Formula & Space group & Case & Theory & Remark & E_m (3D) [eV] & Highest saddle-point energy for solute jumps, relative to the most stable solute–vacancy pair [eV] \\
\hline
cubic IrAl & #221 & Cr diffusing by the vacancy mechanism, Al-site substitutional–vacancy pair, vacancy also on the Al site & r2SCAN meta-GGA & not checked against measurements; the ideal crystal is unstable in this method; activation energies built on it missed their lab check & 3.48 & 3.48 \\